Formula  Case  Method  Remark  Most stable charge state over the full EF range of the a-InGaZn4O7 bandgap [e]
near-interface Mg_Zn in an a-HfO2/a-InGaZn4O7 stack  2.3 Å into the amorphous InGaZn4O7 from interface 1  TASK  one site in one model; shallow levels aren't counted  0.00